First-principles data

Task: estimate the r²SCAN result for Cl-for-Ni substitution at the Σ7 (321)[-111] STGB of CsCl-type NiAl (one segregated atom for every 0.92 nm² of boundary) (remark: not checked against measurements; the solute relaxes over 1 Å off that site).
Answer: segregation energy at the most stable site, relative to a substitutional site in bulk NiAl (negative = favorable segregation) -1.59 eV